crystal & symmetry & case & functional & hole conductivity effective mass (directional harmonic mean) [m0] \\
\hline
ordered Ti$_{0.5}$Zr$_{0.5}$O$_{2}$ & R$\bar{3}$m & at 3 gigapascals & LAK & 0.660 \\
Ga2AlN3 & P3m1 & at 6 GPa & DFT (PBEsol) & 0.630 \\